DFT results

LiPbSb [P42/mmc] | DFT (r2SCAN) | density 7.22 g/cm^3 | cohesion energy 2.59 eV atom⁻¹ | density of states at the Fermi level 0.039 per eV per atom